First-principles data

Calculations on Mo at the Σ11 [11̄0] symmetric tilt grain boundary with (113) boundary plane in fcc Cu (substituting for Cu, 1.18 solute atoms per nm²) with LDA + Landauer transport (remark: the same calculation in r2SCAN missed its lab check on pure metals' clean boundaries; what a magnetic solute adds depends strongly on the functional; the functionals differ on the solute's moment; may not be converged; its magnetic state is unsure) yield a specific resistance added to the clean boundary's of 0.39 fΩ m², a specific resistance of 0.454 fΩ m², a mean electron reflection probability of 34.1 % and a Landauer conductance per area of 0.7506 ×10¹⁵ S/m².
With r2SCAN + Landauer transport, we obtain for Si solute at the bcc Mo Σ7 (321)[1̄11] STGB (substituting for Mo, 5.38 solute atoms per nm²) (remark: this method missed its lab check on pure metals' clean boundaries; the solute changed the boundary's structure; may not be converged) a specific resistance added to the clean boundary's of 0.452 fΩ m², a specific resistance of 1.22 fΩ m², a mean electron reflection probability of 59.2 % and a Landauer conductance per area of 0.4858 ×10¹⁵ S/m².
With r2SCAN + Landauer transport, we obtain for Co at the (11-22)[1-100] symmetric tilt grain boundary in hcp Ru (substituting for Ru, 1.06 solute atoms per nm²) (remark: this method missed its lab check on pure metals' clean boundaries; what a magnetic solute adds depends strongly on the functional; the functionals differ on the solute's moment; may not be converged) a specific resistance added to the clean boundary's of 0.030 fΩ m², a specific resistance of 0.422 fΩ m², a mean electron reflection probability of 41.5 % and a Landauer conductance per area of 0.9836 ×10¹⁵ S/m².